DFT results

At the spin-polarised G₀W₀@HSE06 (with r²SCAN+U's spin-orbit coupling added) level, ScV2O6 (Cm) shows a splitting of the conduction edge between the spins by G0W0 from HSE06 with spin-orbit coupling of 0.00 eV, a band gap by G0W0 from HSE06 with spin-orbit coupling of 2.27 eV and a margin from the conduction edge up to the lowest empty d level by G0W0 from HSE06 with spin-orbit coupling of 0.00 eV.
At the spin-polarised G₀W₀@HSE06 (with r²SCAN+U's spin-orbit coupling added) level, double perovskite Ba2NiMoO6 (Fm-3m) shows a splitting of the conduction edge between the spins by G0W0 from HSE06 with spin-orbit coupling of 0.00 eV, a band gap by G0W0 from HSE06 with spin-orbit coupling of 3.98 eV and a margin from the conduction edge up to the lowest empty d level by G0W0 from HSE06 with spin-orbit coupling of 0.00 eV.
At the spin-polarised G₀W₀@HSE06 (with r²SCAN+U's spin-orbit coupling added) level, calcium vanadium oxide (Ca2VO3) (No. 164) shows a splitting of the conduction edge between the spins by G0W0 from HSE06 with spin-orbit coupling of 0.00 eV, a band gap by G0W0 from HSE06 with spin-orbit coupling of 3.93 eV and a margin from the conduction edge up to the lowest empty d level by G0W0 from HSE06 with spin-orbit coupling of 0.00 eV.
According to spin-polarised G₀W₀@HSE06 (with r²SCAN+U's spin-orbit coupling added), titanium vanadium oxide (TiVO4) (No. 20) has a splitting of the conduction edge between the spins by G0W0 from HSE06 with spin-orbit coupling of 0.64 eV, a band gap by G0W0 from HSE06 with spin-orbit coupling of 1.62 eV and a margin from the conduction edge up to the lowest empty d level by G0W0 from HSE06 with spin-orbit coupling of 0.00 eV.
According to spin-polarised G₀W₀@HSE06 (with r²SCAN+U's spin-orbit coupling added), barium copper fluoride (Ba2CuF6) (No. 64) has a splitting of the conduction edge between the spins by G0W0 from HSE06 with spin-orbit coupling of 1.69 eV, a band gap by G0W0 from HSE06 with spin-orbit coupling of 6.82 eV and a margin from the conduction edge up to the lowest empty d level by G0W0 from HSE06 with spin-orbit coupling of 0.00 eV.
At the spin-polarised G₀W₀@HSE06 (with PBEsol+U's spin-orbit coupling added) level, hausmannite (manganomanganic oxide) shows a splitting of the conduction edge between the spins by G0W0 from HSE06 with spin-orbit coupling of 0.00 eV, a band gap by G0W0 from HSE06 with spin-orbit coupling of 3.36 eV and a margin from the conduction edge up to the lowest empty d level by G0W0 from HSE06 with spin-orbit coupling of 0.00 eV.
According to spin-polarised G₀W₀@HSE06 (with r²SCAN+U's spin-orbit coupling added), Ge2MoO6 (No. 15) has a splitting of the conduction edge between the spins by G0W0 from HSE06 with spin-orbit coupling of 0.75 eV, a band gap by G0W0 from HSE06 with spin-orbit coupling of 2.63 eV and a margin from the conduction edge up to the lowest empty d level by G0W0 from HSE06 with spin-orbit coupling of 0.00 eV.
At the spin-polarised G₀W₀@HSE06 (with PBEsol+U's spin-orbit coupling added) level, monoclinic divanadium trioxide shows a splitting of the conduction edge between the spins by G0W0 from HSE06 with spin-orbit coupling of 0.00 eV, a band gap by G0W0 from HSE06 with spin-orbit coupling of 2.25 eV and a margin from the conduction edge up to the lowest empty d level by G0W0 from HSE06 with spin-orbit coupling of 0.00 eV.